Formula, Symmetry, System, Method, Remark, Result, experiment
SnGeSSe, Pmc21, -, r2SCAN+rVV10, -, conduction-band effective mass 0.34 m_e, -
Ga2SeS, -, sheet, PBE+D3(BJ), -, calculated minimum direct energy gap 2.333 eV, -
C2 Ge1 Pb1, "R3m, no. 160", -, PBE, -, D_calc 6.932 g/cm^3; mean nearest-neighbour distance 1.858 angstrom; lattice constant a 3.350 angstrom; c-axis length 22.46 angstrom; average nearest-neighbor distance at the 3-coordinate Pb site 2.608 angstrom, -
ordered Hf0.25Zr0.25Ti0.5O2, "C222, no. 21", under uniaxial strain of +1% in the [010] direction, PBEsol, -, strain energy 0.424 meV/atom; applied uniaxial stress (σ > 0 for tension) 1.227 GPa, -
ordered Sn0.125Si0.875, "Pmm2, no. 25", in the GeSi7 lattice, PBE, -, mean nearest-neighbour distance 2.350 angstrom; average nearest-neighbor distance at the 4-coordinate Sn site 2.527 angstrom, -
C2 Cr1 Hf1, "P4/mmm, no. 123", -, PBE, not the ground state; doubtful: the cell isn't fully relaxed, magnetization M 0.00 μB/atom, -
K1 O6 Te2, "Fd-3m, no. 227", -, MACE-MPA-0 (machine-learned potential), -, enthalpy of formation -1.35 eV atom⁻¹, -
half-Heusler HfNiSi, -, ε_biax = -2.25% in the (001) plane, PBEsol, -, atomic volume 15.3 Å³/atom, -
Ge2 Pd1 Pt1, "Pmc21, no. 26", -, r2SCAN, doubtful: it includes the strain energy of another functional's geometry, enthalpy of formation -0.46 eV atom⁻¹, -
Cs2 Si1 Te4, "P-1, no. 2", -, PBE, -, calculated band gap 1.35 eV, -
C2 Ta1 Zr1, "P4/mmm, no. 123", [001]–[110] shear strain: +4.5%, PBEsol, -, DOS within ~0.2 eV of EF 0.283 states/eV per atom; mean Fermi speed 7.405 10⁵ m/s; strain energy 12.99 meV/atom; stress in shear 7.989 GPa, -
O2 Pb1 S1 Ti1, "P4/mmm, no. 123", at 2.5 GPa, PBEsol, -, lowest optical phonon frequency at Γ (imaginary shown as negative) -258.8 1/cm, -
rhenium ditelluride, "P-3m1, no. 164", -, LDA (VWN), -, DOS within ~0.2 eV of EF 0.885 states/eV per atom; mean Fermi speed 2.701 10⁵ m/s; DOS spin polarization near EF 38.93 %; maximum atom-resolved spin moment 0.749 μB, -
rock-salt gallium monoarsenide, "Fm-3m, no. 225", -, PBEsol, -, DOS within ~0.2 eV of EF 0.543 states/eV per atom; mean Fermi speed 9.691 10⁵ m/s, -
Ge1 Si3 Ta1 Ti1, "C222, no. 21", ε_biax = -4.5% in the (010) plane, r2SCAN+rVV10, -, atomic volume 13.6 Å³/atom, -
Li4ZrS3O, Cmc21, +0.8% uniaxial strain along [100], PBE, doubtful, conduction-band effective mass 1.80 m_e, -
ordered Ge0.75Si0.25, "P3m1, no. 156", [1-100]–[0001] shear strain: +1.8%, PET-OMAD-S (machine-learned potential), without LO-TO splitting, top zone-centre optical mode 387 1/cm, -
Ba1 Hf3 O6, "R32, no. 155", in the BaTi3O6 lattice, PBEsol, -, mean nearest-neighbour distance 2.042 angstrom; mean radius of the first coordination shell around the hafnium site 2.010 angstrom, -
Al6 Co1 Ni1 Ru1, "P-3m1, no. 164", ε_biax = -1% in the (0001) plane, PBEsol, -, lattice constant a 3.980 angstrom; c-axis length 19.94 angstrom; D_calc 4.620 g/cm^3; mean nearest-neighbour distance 2.440 angstrom; min. Ru–1NN distance 2.471 angstrom; distance from ruthenium to the furthest atom in its first coordination sphere 2.561 angstrom, -
AuBi3, P4/mmm, -, PBEsol, doubtful, mean Fermi speed 10.81 10⁵ m/s, -
dimagnesium titanate, "P4122, no. 91", "(001) in-plane biaxial strain of -4.5%, no out-of-plane cell relaxation", r2SCAN, -, hole conductivity effective mass (directional harmonic mean) 1.803 m_e, -
diniobium pentoxide, "Cmmm, no. 65", under uniaxial strain of -1.2% in the [100] direction, PBE, -, distance from niobium to the furthest atom in its first coordination sphere 2.267 angstrom; mean strain normal to the load axis 0.386 %, -
Cd2 Zr1, "I4/mmm, no. 139", ε_biax = +3% in the (001) plane, LDA, -, calculated band gap 0.00 eV, -
ZnSnAs2, I-42d, on the lattice of ZnGeAs2, PBEsol, -, second-order elastic constant C33 125.3 GPa; second-order elastic constant C44 46.02 GPa; Poisson's ratio νH in the Hill approximation 0.351; longitudinal sound velocity vl (polycrystalline) 4.829 km/s; transverse sound velocity vt of the polycrystalline aggregate 2.313 km/s; elastic Debye temperature θD 274.6 K, "unstrained ZnSnAs2 (I-42d): transverse speed of sound 2.49 km/s, Debye temperature 271 K (from data near 4 K, thermal conductivity)"